| formula | space group | case | method | surface energy [J/m2] |
|---|---|---|---|---|
| Pd4AuB | C2/c | (111) surface | r²SCAN | 1.47 |
| GaNTi2 MAX phase | - | (10-12) face | r²SCAN | 2.15 |